Formula, Symmetry, System, Theory, Result, experiment
TaSe2, R-3m, +2.4% uniaxial strain along [1-100], DFT-LDA, electronic density of states near the Fermi level (within about 0.2 eV) 0.595 states/eV per atom; mean carrier speed at the Fermi energy 4.596 10⁵ m/s, -
LaAu4Cd3, "P4/mmm, No. 123", -, MS-B86bl, electronic density of states near the Fermi level (within about 0.2 eV) 0.400 states/eV per atom, -
CrPt5, "P4/mmm, No. 123", (001) plane strained biaxially by -1%, vdW-DF2, electronic density of states near the Fermi level (within about 0.2 eV) 1.448 states/eV per atom; electron spin polarization in an energy window around E_F 9.63 %; maximum local spin moment 0.969 Bohr magnetons, -
Ge2S2SeTe, Cm, -, DFT-LDA, electronic density of states near the Fermi level (within about 0.2 eV) 0.316 states/eV per atom, -
cubic perovskite strontium ferrate(IV), "Pm-3m, No. 221", -, BEEF-vdW, electronic density of states near the Fermi level (within about 0.2 eV) 0.235 states/eV per atom; electron spin polarization in an energy window around E_F -24.59 %; maximum local spin moment 2.894 Bohr magnetons, "ordered moment = 2.7 μB (cubic perovskite, for Fe, 77 K, stoichiometric, helical order)"
MgRh6Pt, "C2/m, No. 12", at p = 7.5 GPa, DFT (PBEsol), electronic density of states near the Fermi level (within about 0.2 eV) 1.116 states/eV per atom, -
Cd5Al2, I4/mmm, at 2.5 GPa, DFT (PBEsol), electronic density of states near the Fermi level (within about 0.2 eV) 0.315 states/eV per atom, -
OsB2 (osmium diboride), "Pmmn, No. 59", with the lattice vectors of FeB2, PBEsol+SOC, electronic density of states near the Fermi level (within about 0.2 eV) 0.268 states/eV per atom, -